Simulation summary

Task: estimate the r2SCAN+rVV10 result for a (0 1 3) slab of Bi3SnGaZn (No. 44).
Answer: surface energy 0.53 J/m^2

Q: What does r²SCAN give for a (10-10) slab of Bi6SbO12 (No. 148)?
A: The work function φ is 5.28 eV.